Simulation summary

revTPSS gives Y3GaSe2 (space group Immm) a DOS near EF (about ±0.2 eV) of 0.229 states/eV per atom.

PBEsol gives BaCaIr2Ge6 (barium calcium iridium germanide) (space group Amm2) a DOS near EF (about ±0.2 eV) of 0.375 states/eV per atom, a Hill-averaged shear modulus GH of 44.14 GPa, a Young's modulus (Voigt–Reuss–Hill average) of 114.8 GPa, an isotropic Poisson ratio (VRH) of 0.300, an aggregate compressional wave velocity VP of 4.319 km s⁻¹ and a S-wave velocity of the polycrystalline material of 2.308 km s⁻¹.

PBEsol gives intermetallic YPd2ZnGa2 (space group P-3m1) a DOS near EF (about ±0.2 eV) of 0.427 states/eV per atom, a Hill-averaged shear modulus GH of 25.61 GPa, a Young's modulus (Voigt–Reuss–Hill average) of 71.15 GPa, an elastic tensor component C11 of 195.9 GPa, an elastic tensor component C12 of 98.50 GPa and an elastic tensor component C13 of 74.30 GPa.

BEEF-vdW gives MgLaY (space group I4mm) (remark: doubtful: the average over energy may be far from the value at the Fermi level itself, and can even change the other way) a DOS near EF (about ±0.2 eV) of 1.363 states/eV per atom.

HSEsol+SOC gives HfTaNbC3 (space group P3m1) (+2.4% biaxial strain in the (11-20) plane) a DOS near EF (about ±0.2 eV) of 0.237 states/eV per atom.

rVV10 gives ScGeSe3 (space group Cmc21) (biaxial ε∥ = -0.5%, (010) plane) a DOS near EF (about ±0.2 eV) of 0.337 states/eV per atom, an E_strain of 0.399 meV per atom and a mean biaxial stress (tension positive) of -0.505 GPa.

r2SCAN gives Mg3PtAl3Si2 (space group P-62m) a DOS near EF (about ±0.2 eV) of 0.222 states/eV per atom.

WC gives YRuAl (space group P-62m) a DOS near EF (about ±0.2 eV) of 0.593 states/eV per atom.

SCAN gives intermetallic PtPdAgIn (space group Pmmm) a DOS near EF (about ±0.2 eV) of 0.220 states/eV per atom and an average electron speed at the Fermi level of 6.256 10⁵ m/s.

LDA predicts that TiVGe (titanium vanadium germanide) (space group I4/mmm) (under uniaxial strain of +1% in the [100] direction) has a DOS near EF (about ±0.2 eV) of 0.600 states/eV per atom.

PBEsol gives W2GaC (tungsten gallium carbide) (space group P63/mmc) (at a pressure of 6 GPa) a DOS near EF (about ±0.2 eV) of 0.515 states/eV per atom.

rMS-RPBEl predicts that intermetallic WPd2Ag (space group P4/mmm) ((001) in-plane biaxial strain of +1.5%, no out-of-plane cell relaxation) has a DOS near EF (about ±0.2 eV) of 0.443 states/eV per atom, an average electron speed at the Fermi level of 5.746 10⁵ m/s, an E_strain of 9.360 meV per atom and a mean biaxial stress (tension positive) of 6.136 GPa.

HISS gives InGaNBi (space group Pm) a DOS near EF (about ±0.2 eV) of 0.184 states/eV per atom.

HSE06 predicts that rock-salt ZrN (space group Fm-3m) (-3% uniaxial strain along [111]) has a DOS near EF (about ±0.2 eV) of 0.264 states/eV per atom and an average electron speed at the Fermi level of 12.21 10⁵ m/s.

rev-vdW-DF2 predicts that PbCd4SeTe4 (space group I4/mmm) has a DOS near EF (about ±0.2 eV) of 0.379 states/eV per atom.

PBEsol predicts that CaLa2Ga3 (space group P4/mmm) (-2.4% uniaxial strain along [001]) has a DOS near EF (about ±0.2 eV) of 0.787 states/eV per atom, an E_strain of 0.949 meV per atom and an axial stress under uniaxial loading (tensile positive) of -0.635 GPa.